r²SCAN+rVV10 predicts that the reaction O-H* + Ru(tmm)(CO)3 → O-Ru(CO)3(tmm·H)* (Ru(tmm)(CO)3 = tricarbonyl(trimethylenemethane)ruthenium) at a full inhibitor layer of trimethoxy(propyl)silane (bound by Si(nPr)(OMe)3 + H* → SiC5H13O2* + CH4O; 2.5 per nm²), less one molecule per cell, on amorphous HfO2 with 6.7 OH per nm² (1.19 nm² cell) (remark: one patch of a glass that a learned potential made) has a reacting H-C distance at the transition state of 1.35 Å, a reacting Ru-O distance at the transition state of 2.09 Å, a reacting O-H distance at the transition state of 1.26 Å and a reacting Ru-C distance at the transition state of 3.23 Å.